DFT results

formula; space group; system; method; remark; result
CH3/θ-CuAl2(101) (Al/Cu-terminated); -; 1.41 nm² cell; r²SCAN+rVV10//rev-vdW-DF2; "not checked against measurements; the surface itself rearranges; at best metastable in rev-vdW-DF2; may be far too high, as forms that rebuild the surface were set aside"; coverage-averaged adsorption energy at 10.7/nm², per adsorbate, negative when stable -1.59 eV
reactant complex of the gas-phase ligand exchange Ti(N(CH3)2)3Cp + Zn(C2H5)2 → Ti(N(CH3)2)2(C2H5)Cp + Zn(N(CH3)2)(C2H5); -; singlet; PBE0-D3(BJ)//ωB97X-D3(BJ); not checked against measurements; ΔH(298 K) relative to separated reactants -32.1 kJ mol⁻¹
rhombohedral Bi2Te3; R-3m; interstitial Si, with the pure elements as reservoirs; r²SCAN+rVV10 with HSE06 band edges; "a lower state may be missing; not checked against measurements"; "formation energy ΔEf with the Fermi level at the center of the bandgap 1.38 eV; equilibrium charge state for a mid-gap Fermi level 2 e"
P on Si's site with added H near the interface of SiO2 on Si0.75Ge0.25(001) strained to Si; -; 3.5 Å into the Si0.75Ge0.25 from interface 1; DFT-r2SCAN; "one site in one model; a metastable level in HSE06; the passivant doesn't stay bonded at the defect; the same calculation in HSE06 missed its lab check"; energy of the +2/+1 transition level relative to the valence-band edge of Si0.75Ge0.25 0.00 eV